First-principles data

## O vacancy that has trapped two H in amorphous In–Ga–Zn oxide of composition In:Ga:Zn = 2:3:1
HISS results
remark: a learned potential made the glass; not checked against measurements; in r2SCAN it would probably ionise first at some sites
SD over sites of the lowest one-hop barrier, H moving among the metal atoms, q = 0: 0.62 eV

## substitutional hydrogen on an oxygen site (H_O) in amorphous InGaZnO₄
HISS results
remark: a learned potential made the glass; not checked against measurements; in r2SCAN it would probably ionise first at some sites
site-to-site standard deviation of the minimum single-hop barrier from metal-bound H to a hydroxyl, q = +1: 0.32 eV
SD over sites of the lowest one-hop barrier, H moving among the metal atoms, q = +1: 0.68 eV

## H_i defect in amorphous In-Ga oxide, cation ratio In:Ga = 1:2
DD-PBE0 results
remark: a learned potential made the glass; not checked against measurements
σ(Em,min) over sites, proton hop to another O, q = +1: 0.36 eV

## H_i defect in amorphous In-Ga oxide, cation ratio In:Ga = 3:1
DD-PBE0 results
remark: a learned potential made the glass; not checked against measurements
σ(Em,min) over sites, proton hop to another O, q = +1: 0.22 eV

## H_i defect in amorphous In-Zn oxide, cation ratio In:Zn = 1:3
DD-PBE0 results
remark: a learned potential made the glass; not checked against measurements
σ(Em,min) over sites, proton hop to another O, q = +1: 0.24 eV

## O vacancy filled by one H in amorphous In-Ga-Zn oxide, In:Ga:Zn atomic ratio 1:3:2
HSE06 results
remark: a learned potential made the glass; not checked against measurements
site-to-site standard deviation of the minimum single-hop barrier from metal-bound H to a hydroxyl, q = +1: 0.21 eV
SD over sites of the lowest one-hop barrier, H moving among the metal atoms, q = +1: 0.81 eV

## missing oxygen atom in amorphous In-Ga-Zn oxide with In, Ga and Zn in the atomic ratio 4:2:3
HSE06 results
remark: a learned potential made the glass; not checked against measurements
σ_sites of the minimum single-hop vacancy hopping barrier, q = +2: 0.32 eV

## interstitial H in amorphous In-Ga-Zn oxide (In:Ga:Zn = 2:1:3)
HISS results
remark: a learned potential made the glass; not checked against measurements; only 10 of 28 sites gave a value; in r2SCAN it would probably ionise first at some sites; a larger cell would probably lower r2SCAN's barrier at most sites
site-to-site standard deviation of the minimum single-hop barrier from metal-bound H to a hydroxyl, q = -1: 0.36 eV